DFT results

clean Si(001)-2x1, one C in the nearest non-bonded like site of the top layer, reaction PH3(g) → PH2* + H* (dissociative adsorption) at the two atoms of one dimer (bare Si and bare Si), in-plane supercell area 2.36 nm²
functional: r²SCAN+rVV10
remark: not checked against measurements
adsorption energy before reaction (negative if bound): -1.27 eV
reaction energy (from the separated reactants to the product): -2.41 eV

reaction Ru(cymene)* + O* → Ru* + cyclo[C(CH(CH3)2)CH(O)CHC(CH3)CHCH]* on Ru(0001), cymene: p-cymene
functional: RPBE//rev-vdW-DF2
remark: the saddle is only one stage's, and another may be higher; DFT didn't follow the whole path
activation barrier from the separately adsorbed reactants: 2.89 eV